Simulation summary

At the DFT-r2SCAN level, HfRu2B2 (space group I4/mmm) (at 12 GPa) (remark: without LO-TO splitting) shows a highest zone-center phonon frequency of 614 cm-1. At the r2SCAN+D3(BJ) level, As2Cl2O6Ti (space group P-3, No. 147) shows a highest zone-centre vibration of the computed cell of 949.4 cm⁻¹. According to WC, RhPdCuAl (space group F-43m) (at 12 GPa) has a density of states within about 0.2 eV of the Fermi level of 0.265 states/eV per atom and a mean Fermi velocity of 6.471 10⁵ m/s. At the DFT-r2SCAN level, TiTa2 (space group I4/mmm) (on the lattice of TiV2) (remark: doubtful) shows a phonon-limited resistivity at 300 K of 41.2 μΩ cm. According to TPSS, GeRuTi (space group P-6m2, No. 187) has a density of states within about 0.2 eV of the Fermi level of 0.929 states/eV per atom and a mean Fermi velocity of 3.504 10⁵ m/s. According to DFT-r2SCAN, AgAlS4Sn (space group I-4, No. 82) has a lowest optical phonon at the zone centre (negative if imaginary) of 57.58 cm⁻¹, a mean electronic relative permittivity of 5.628, a long-wavelength refractive index (mean over directions) of 2.372 and a birefringence (extraordinary less ordinary index) of -0.039. At the r2SCAN+rVV10 level, CoFe2Ni2Pt (space group P4mm, No. 99) (-0.8% biaxial strain parallel to (110)) shows a volume of 11.8 Å³/atom. According to MGGAC, Ga2S5 (space group C2/m, No. 12) has a hole mass (harmonic mean over directions) of 0.555 m_e.